First-principles data

Crystal; Symmetry; System; Functional; Result
PaCl4; -; thin film exposing the (001) face, about 8 Å thick, with F for the outermost Cl; r2SCAN; net moment 0.20 μB/atom
Ni3GeSi; P-6m2; (11-20) face, 5.7 Å film; vdW-DF; work function 4.62 eV